When Rb2CuFeC6N6 [I4/mmm] is calculated with r2SCAN meta-GGA, the highest magnetic moment on any atom is 0.73 Bohr magnetons and the magnetization is 0.04 T.

When La2AuI2 (lanthanum gold iodide) [R-3m] is calculated with r2SCAN+D3, the ρ is 6.57 g/cm³, the energy relative to competing phases is 40 meV per atom and the total density of states (TDOS) at EF is 0.45 per eV per atom.

When NaCrS2 (sodium chromium sulfide) [Fd-3m] is calculated with r2SCAN meta-GGA, the ρ is 3.29 g/cm³, the energy relative to competing phases is 30 meV per atom and the cohesive energy (E_coh) is 3.86 eV per atom. Experiment gives NaCrS2 (caswellsilverite, R-3m) a density of 3.3 g/cm³ (calculated from cell, X-ray).

When CeRu3B2 (cerium ruthenium boride) [P6/mmm] is calculated with GGA-PBE, the magnetization M is 0.00 μ_B/atom.

When LaScSe3 [Pnma] is calculated with r2SCAN+rVV10, the ρ is 5.46 g/cm³, the energy relative to competing phases is -22 meV per atom and the cohesive energy (E_coh) is 5.50 eV per atom.

When MoNi5Be2 [I4/mmm] is calculated with r2SCAN meta-GGA, the ρ is 8.32 g/cm³, the energy relative to competing phases is 46 meV per atom, the cohesive energy (E_coh) is 4.77 eV per atom and the total density of states (TDOS) at EF is 0.48 per eV per atom.

When LaRh2Ge2 (lanthanum rhodium germanide) [I4/mmm] is calculated with r2SCAN meta-GGA, the G-modulus is 69 GPa and the elastic modulus (E) is 175 GPa.

When Ac2NiTcO6 (actinium nickel technetium oxide) [P4/mmm] (j: 0.93, double counting: following, kelvin: 600) is calculated with PBEsol+DMFT at 600 K with J = 0.93 eV and no U on the anions, the magnetic-ion character at the poorer band edge in DMFT, set to 0 if gapless or if a wide band determines the gap is 2 %.

We ran GGA-PBE on LaMgCo4 [F-43m] and found that its magnetization M is 0.80 μ_B/atom.

We ran GGA-PBE on K2Cu3InS4 (potassium copper indium sulfide) [P4_2/mcm] and found that its ρ is 3.96 g/cm³, its energy relative to competing phases is 93 meV per atom and its cohesive energy (E_coh) is 3.29 eV per atom.

When Cs2TiI4Cl2 [I4/mmm] is calculated with r2SCAN+rVV10, the heat of formation is -1.61 eV per atom.

When Ba3In2P4 [Pnnm] is calculated with r2SCAN meta-GGA, the electronic contribution to the dielectric constant from r2SCAN is 8.72.

We ran r2SCAN meta-GGA on BaCrO2 [P4/mmm] and found that its magnetization M is 0.00 μ_B/atom.

When RbRa2Nb3O10 (rubidium radium niobium oxide) [P4/mmm] is calculated with HSE06 hybrid DFT, the magnetization M is 0.00 μ_B/atom.

We ran DD-r2SCANH with spin-orbit coupling on BaGa2Te4 (barium gallium telluride) [I422] and found that its calculated energy band gap is 1.12 eV.

When Ni3Fe3O8 (nickel iron oxide) [R-3m] (transition: Curie) is calculated with r2SCAN linear response, mean field, the TC^MFA (linear response) is 1079 K.

When BaLaTiO4 [P4/nmm] is calculated with r2SCAN meta-GGA, the ρ is 6.29 g/cm³, the energy relative to competing phases is 28 meV per atom, the cohesive energy (E_coh) is 6.49 eV per atom and the total density of states (TDOS) at EF is 0.29 per eV per atom.

We ran r2SCAN meta-GGA on EuMgC2O6 [R-3c] (remark: the magnetic order is undecided) and found that its magnetization M is 0.70 μ_B/atom.

We ran DD-r2SCANH on SiO2 [I-42d] and found that its smallest vertical gap relative to the band gap Eg, both from DD-r2SCANH is 0.00 eV.

When intermetallic Pd5Sn3 [Cmcm] is calculated with GGA-PBE, the magnetization M is 0.00 μ_B/atom.

We ran r2SCAN meta-GGA on CrVN2 (chromium vanadium nitride) [P6_3/mmc] and found that its ρ is 6.25 g/cm³, its energy relative to competing phases is 80 meV per atom, its cohesive energy (E_coh) is 5.46 eV per atom and its total density of states (TDOS) at EF is 0.09 per eV per atom.

We ran r2SCAN+rVV10 on intermetallic CsRb2Bi [Fm-3m] and found that its ρ is 4.73 g/cm³, its energy relative to competing phases is -27 meV per atom and its cohesive energy (E_coh) is 1.77 eV per atom.

When UNiBe [Pnma] is calculated with r2SCAN meta-GGA, the heat of formation is -0.09 eV per atom.

When ScAl3P4 [P-43m] is calculated with r2SCAN meta-GGA, the magnetization M is 0.00 μ_B/atom.